With HSE12s, we obtain for MgRh$_2$ (#227) a density of states within about 0.4 eV of the Fermi level of 0.556 states/eV per atom.
Calculations on the MgLa$_2$SnO$_6$(11$\bar{2}$0) surface (#148) (thickness t = 5.7 Å) with HSE yield a theoretical smallest direct gap of 4.410 eV.
Calculations on a (100) thin film of Ta$_4$Mo (~11 Å thick ({210} of the parent cubic lattice), outermost Ta replaced by Zr) with WC yield a work function of 3.05 eV.
With GGA-PBEsol, we obtain for the HoRu2Ge2 (100) surface (I4/mmm, #139) (8.4-Å-thick slab) a surface energy of 2.05 J/m².
Calculations on a (11$\bar{2}$0) thin film of Ca$_2$AgAuAs$_2$ (around 9 angstroms thick, outermost silver swapped out for mercury) with BEEF-vdW yield a work function of 4.47 eV.
With HSE, we obtain for the LaAsS(010) surface (#62) (thickness t = 7.9 Å) an electron affinity of 4.24 eV.
Calculations on the (100) surface of Rb4GaI5 (I4) (22.5 Å film) with r²SCAN yield an electron affinity of 1.68 eV.
Calculations on Ni substituting for Co in MgZrIrCo (F-43m) (1 in 8) with PET-OMat-S (machine-learned potential) yield a substitution energy of -0.29 eV.
Calculations on the FeCo$_3$Pd$_2$(10$\bar{1}$0) surface (#164) (thickness t = 9.1 Å) with r²SCAN yield a density of states within about 0.2 eV of the Fermi level of 0.746 states/eV per atom, a spin polarisation near the Fermi level of -64.75 % and a largest spin moment on one atom of 3.028 μB.
Calculations on a neutral interstitial N atom (N$_{i}$) in Sr$_2$Mg$_2$SiGe (#99) (supercell of 24 atoms) with r²SCAN yield a largest shift of a host atom of 0.396 Å.
Calculations on BaPtAuBiSb (#11) with rSCAN yield a density of states within about 0.4 eV of the Fermi level of 0.336 states/eV per atom.
With PET-MAD-S 1.6+D3(BJ) (machine-learned potential), we obtain for the YInSe$_3$(11$\bar{2}$0) surface (#161) (thickness t = 10.6 Å) a surface energy of 0.62 J/m².